Calculated properties

SiHF₃(ads) on IrSi(011) (b < a < c setting) with outermost Si layer by r²SCAN+rVV10//rev-vdW-DF2 (remark: the same calculation in rev-vdW-DF2 missed its lab check) -> chemisorption or physisorption energy (negative if bound) -0.32 eV, formation energy (gas-phase references: HF, SiH₄, H₂) -4.47 eV
bare Mo(110), reaction MoO2Cl2 → MoO2Cl* + Cl* at a full inhibitor layer of pyrrole (bound by pyrrole → C4H4N* + ½ H2; 4.6 per nm²), less one molecule per cell,, 1.54 nm² cell, gas at 10 Pa by transition-state theory on r²SCAN+rVV10 (remark: not checked against measurements; from a constrained structure, not a true saddle; the inhibitors move aside, over an unknown barrier; with estimated vibrations) -> Arrhenius E_a of the reaction from the adsorbed state at 400 °C 2.21 eV, log10(A / s⁻¹) for the reaction from the adsorbed state at 400 °C 13.2, base-10 logarithm of the unimolecular rate constant from the adsorbed state in s⁻¹ at 400 °C -3.3, decadic logarithm of the reverse reaction rate constant, k in s⁻¹, at 400 °C 12.0, log10 of the forward rate per site in s⁻¹ at 400 °C, ignoring the reverse reaction -3.3
non-crystalline InGaZnO₄, Ga atom (bonded to 4 O; 3.57 Å from the defect) at an O vacancy holding one H (charge -1; as H on metal; the missing O was bonded to 2 In and 1 Zn; nearest metals In at 1.9 Å, Zn at 2.2 Å, In at 2.2 Å, Ga at 3.3 Å and Ga at 3.6 Å) by LAK on r²SCAN geometries (remark: such values missed their lab check; a learned potential made the glass; it may ionize in a larger cell; metals trap two of the electrons, and in HSE06 such forms are almost never as stable as charge +1; includes a lasting rearrangement of the glass) -> quadrupole interaction constant C_Q of the ⁷¹Ga nucleus 19.3 MHz
otherwise clean Si(001)-2×1, reaction CH(CH3)2* → H* + C3H6(g) (β-hydride elimination; the group's β H atom goes to a surface Si atom that is two bonds from its site) at the two atoms of one dimer (Si-CH(CH3)2 and Si-H), 2.36 nm² cell by transition-state theory on RPBE//r²SCAN+rVV10 (remark: not checked against measurements; a state with two lone dangling bonds may have a lower, spin-polarized form) -> log10(k/s⁻¹) at 400 °C 1.1, log10(k/s⁻¹) at 600 °C 3.9, log10(k/s⁻¹) at 800 °C 5.7, log10(k/s⁻¹) at 1000 °C 6.9
α-cristobalite SiO2(101) with 4.9 single silanols per nm², Hf atom (in C10H25HfN2O; bonded to O and 2 N, and to 2 O of the surface) of the adsorbed product of the step O-Hf(NEtMe)3* + tBuOH → O-Hf(NEtMe)2(OtBu)* + HNEtMe (earlier: Hf(NEtMe)4 binds at O-H and loses NEtMe as HNEtMe), coverage 0.61 per nm² by HSE06 ΔSCF on r²SCAN+rVV10 geometries (remark: its lab check passed, but had no case like this; its calibration, in a metal, may not carry over; the product may have lower forms; less sure for a transition metal in a compound) -> Hf 4f7/2 XPS peak position on a binding-energy scale zeroed at the adsorbate-free surface's vacuum level and calibrated with one measured line 21.13 eV
gaseous HfBr4⁻, doublet, anion of: hafnium tetrabromide by ωB97X-D3(BJ) -> r(Hf-Br) (center to ligand) 2.556 Å, Br-Hf-Br bond angle (min.) 98 deg, ∠(Br–Hf–Br)_max 137 deg
the gas-phase reaction GeF2(OH)2 → GeF2(OH) + OH by PBE0-D3(BJ) (remark: not checked against measurements) -> bond dissociation enthalpy (BDE) at 298 K 418.9 kJ/mol, reaction entropy ΔS_r (298 K, 1 bar) 163 J/(mol K)
HF-mediated Si–N bond cleavage in the Si(NHSiH₃)₂(OH)-NHSiH₃ cluster model of SiN_x in water, 3 further explicit waters, etchant at 1 mol/L, associative path by LC-ωPBE-D3(BJ)/SMD//B3LYP-D4 (remark: this method missed its lab check; the change with temperature is unreliable; ωB97M-V's Si-N barriers are far below those from measured etch rates) -> log10 k (Eyring, per bond, k in s⁻¹, 80 °C, 1 M etchant) 4.1
Ru(0001), with a full layer of H in fcc hollows, Mo atom (in C8H25MoN4; bonded to 4 N, and to Ru of the surface) of reacted Mo(NMe2)4 (turned into C8H25MoN4 (with H from the slab, on Ru)), coverage 0.99 per nm² by RPBE ΔSCF on r²SCAN+rVV10 geometries (remark: its lab check passed, but had no case like this; its calibration, in a metal, may not carry over; other products may be lower; less sure for a transition metal in a compound) -> E_B(Mo 3d5/2) (E_F = 0, calibrated to one experimental line) 229.20 eV
amorphous HfO2 with 6.7 OH per nm², reaction C4H7O2* + H* → C3H8 + CO2* at a full inhibitor layer of butanoic acid (bound by nPrCOOH + OH* → C4H7O2* + H2O; 5.0 per nm²), 1.19 nm² cell by optB88-vdW//r²SCAN+rVV10 (remark: r2SCAN+rVV10 missed its lab check on layers' densities and losses; a product that is written as adsorbed lies loose; one patch of a glass that a learned potential made; other bonds change too) -> ΔE_rxn to the adsorbed products 1.15 eV, overall reaction energy to the desorbed, non-interacting products 1.75 eV, energy cost of desorbing the volatile by-product 0.60 eV
SiO2 on Si(001) under 1.5% biaxial compression, Si dangling bond (backed by three Si, a model of the Pb1 centre) near the interface, 1.0 Å into the Si from interface 1 by HISS (remark: one site in one model; one charge is only metastable; the same calculation in HSE06 failed its lab check) -> ε(0/-1) − E_VBM, Si 1.28 eV
bare NiSi(010) surface, indexed in Pnma with b as the shortest axis, reaction SiMe3(NMe2) → SiMe3* + NMe2* (SiMe3(NMe2) = (dimethylamino)trimethylsilane), 1.13 nm² cell by rev-vdW-DF2//r²SCAN+rVV10 (remark: not checked against measurements; the slab has a lower form) -> reaction energy to the adsorbed products, relative to the separated reactants -1.22 eV